Simulation summary

At the vdW-DF-cx level, BiThSb in P4/nmm shows an E_form of -0.71 eV atom⁻¹.
According to r2SCAN, Ge₂Se₃ in R3̄m has an E_form of -0.18 eV atom⁻¹.
According to r2SCAN+rVV10, BeK₄P₂ in R3̄m has an E_form of -0.52 eV atom⁻¹.
At the HSE06 level, HgLi₂SiO₄ in I4̄2m shows an E_form of -2.03 eV atom⁻¹.
According to r2SCAN, Al₂CoFe₄ in R3̄m has an E_form of -0.21 eV atom⁻¹.
At the r2SCAN level, AgCaSi₂ in Cmcm shows an E_form of -0.26 eV atom⁻¹.
At the r2SCAN level, MoY₂O₆ in P2/c shows an E_form of -3.20 eV atom⁻¹.
At the r2SCAN+rVV10 level, InZn₂Se₄ in I4̄ shows an E_form of -0.59 eV atom⁻¹.
According to rev-vdW-DF2, BiYO₃ in R3c has an E_form of -2.52 eV atom⁻¹.
At the HSE06 level, Cd₂MoO₇Se in P2₁ shows an E_form of -1.42 eV atom⁻¹.
According to r2SCAN+rVV10, Ag2TeI4 in C2/m has an E_form of -0.12 eV atom⁻¹.
According to r2SCAN+rVV10, MgCaF₄ in Cmc2₁ has an E_form of -4.04 eV atom⁻¹.